Calculated properties

Formula  Space group  System  Method  Remark  Solute-vacancy binding energy (positive if they attract) [eV]
TiSi2 (titanium disilicide)  Fddd  molybdenum diffusing by the vacancy mechanism, on Ti's site, paired with a vacancy of Ti, axes a < b < c  optB86b-vdW on r2SCAN geometries  not checked against measurements  0.11